DFT results

According to rev-vdW-DF2, AlH(dmap) adsorbed on Al-terminated Ni2Al3(10-11) (dmap: 1-dimethylamino-2-propoxide) has a minimum Al-Al bond length between adsorbate and surface of 2.48 angstrom, a minimum adsorbate–surface Al–Ni distance of 2.98 angstrom, a minimum adsorbate–surface O–Al distance of 1.90 angstrom, a minimum adsorbate–surface H–Al distance of 1.78 angstrom, a longest intra-adsorbate C-C bond length of 1.53 angstrom and an Al–O bond length in the adsorbate of 1.88 angstrom.